Crystal  System  Theory  Lowest-energy spin multiplicity
gaseous SnH2F⁻  anion of: fluorodihydridotin  ωB97M-V//ωB97X-D3(BJ)  1